{"compound": "La2AlSi2", "space_group": "Pbam", "method": "r²SCAN", "mean net atomic charge of La from Bader analysis [e]": 1.29, "mean net atomic charge of Al from Bader analysis [e]": -0.08, "mean net atomic charge of Si from Bader analysis [e]": -1.25}
{"compound": "Ba2CaPt2", "space_group": "Immm", "method": "r²SCAN", "mean net atomic charge of Ba from Bader analysis [e]": 1.09, "mean net atomic charge of Ca from Bader analysis [e]": 1.24, "mean net atomic charge of Pt from Bader analysis [e]": -1.71}
{"compound": "Cs4SrCa3Br12", "space_group": "Im-3m", "method": "r2SCAN+rVV10", "mean net atomic charge of Cs from Bader analysis [e]": 0.88, "mean net atomic charge of Sr from Bader analysis [e]": 1.56, "mean net atomic charge of Ca from Bader analysis [e]": 1.55, "mean net atomic charge of Br from Bader analysis [e]": -0.81}
{"compound": "La5Co", "space_group": "C2/m", "method": "r²SCAN", "mean net atomic charge of La from Bader analysis [e]": 0.32, "mean net atomic charge of Co from Bader analysis [e]": -1.62}
{"compound": "CeCuNTe", "space_group": "P4/nmm", "method": "r²SCAN", "mean net atomic charge of Ce from Bader analysis [e]": 1.96, "mean net atomic charge of Cu from Bader analysis [e]": 0.23, "mean net atomic charge of N from Bader analysis [e]": -1.45, "mean net atomic charge of Te from Bader analysis [e]": -0.75}
{"compound": "CaFe5Si3", "space_group": "Cmcm", "method": "r²SCAN", "mean net atomic charge of Ca from Bader analysis [e]": 1.39, "mean net atomic charge of Fe from Bader analysis [e]": 0.03, "mean net atomic charge of Si from Bader analysis [e]": -0.52}
{"compound": "Au3Sb2Te2", "space_group": "P-1", "method": "r2SCAN+rVV10", "mean net atomic charge of Au from Bader analysis [e]": -0.39, "mean net atomic charge of Sb from Bader analysis [e]": 0.55, "mean net atomic charge of Te from Bader analysis [e]": 0.04}
{"compound": "Li2Tl", "space_group": "Cmcm", "method": "r²SCAN", "mean net atomic charge of Li from Bader analysis [e]": 0.85, "mean net atomic charge of Tl from Bader analysis [e]": -1.70}
{"compound": "C32H36N2O4S2", "space_group": "P-1", "method": "r2SCAN+rVV10", "mean net atomic charge of C from Bader analysis [e]": 0.18, "mean net atomic charge of H from Bader analysis [e]": 0.03, "mean net atomic charge of O from Bader analysis [e]": -1.19, "mean net atomic charge of N from Bader analysis [e]": -1.26, "mean net atomic charge of S from Bader analysis [e]": 0.28}
{"compound": "Mg7Au2Sn", "space_group": "I4/mmm", "method": "r²SCAN", "mean net atomic charge of Mg from Bader analysis [e]": 1.46, "mean net atomic charge of Au from Bader analysis [e]": -3.58, "mean net atomic charge of Sn from Bader analysis [e]": -3.08}
{"compound": "K2Zn2SbAs", "space_group": "P-6m2", "method": "r2SCAN+rVV10", "mean net atomic charge of K from Bader analysis [e]": 0.77, "mean net atomic charge of Zn from Bader analysis [e]": 0.25, "mean net atomic charge of Sb from Bader analysis [e]": -0.90, "mean net atomic charge of As from Bader analysis [e]": -1.14}
{"compound": "Zr3FeAl3Sn2", "space_group": "P-62m", "method": "r²SCAN", "mean net atomic charge of Zr from Bader analysis [e]": 1.29, "mean net atomic charge of Fe from Bader analysis [e]": -2.86, "mean net atomic charge of Al from Bader analysis [e]": 0.99, "mean net atomic charge of Sn from Bader analysis [e]": -1.99}